First-principles data

crystal, symmetry, method, valence-band hole effective mass within the ab plane [m_0], hole eff. mass (c direction) [m_0]
CaThP2, R-3m, r²SCAN+rVV10, 0.63, 0.84